Compound & Symmetry & Case & Method & Remark & Result \\
\hline
SrY2O4 & Fd-3m & - & DFT-LDA & - & energy of formation -3.69 eV/atom \\
Mo$_{3}$S$_{3}$Se$_{2}$Te & Cm & - & rVV10 & - & hole mass (harmonic mean over directions) 0.963 m_e; shear modulus (Hill average) 29.89 GPa; Young's modulus (Hill average) 74.74 GPa; Poisson's ratio (Hill average) 0.250 \\
RbLuRuH6 & F-43m & - & DFT (PBEsol) & without LO-TO splitting & top optical phonon 1772 cm-1 \\
SrCaBi2O6 & R3 & - & DFT (r2SCAN) & - & lowest optical phonon at the zone centre (negative if imaginary) 87.82 cm⁻¹; mean electronic relative permittivity 4.575; long-wavelength refractive index (mean over directions) 2.139; birefringence (extraordinary less ordinary index) 0.025 \\
ScYO$_{4}$ & Cm & - & DFT (PBEsol) & - & bulk modulus 170 GPa \\
ZnSrBa$_{2}$ & P4/mmm & - & HSE12s & - & density of states within about 0.2 eV of the Fermi level 1.266 states/eV per atom; mean Fermi velocity 2.052 10⁵ m/s \\
Al$_{2}$ScYN$_{4}$ & R3m & -2.4% biaxial strain in the (10-10) plane & hybrid DFT (HSE06) & - & calculated band gap 1.19 eV \\
NiSc$_{2}$Sb & Amm2 & on the lattice of Sc2NiAs & DFT (PBEsol) & - & density of states within about 0.2 eV of the Fermi level 0.628 states/eV per atom; mean Fermi velocity 2.831 10⁵ m/s \\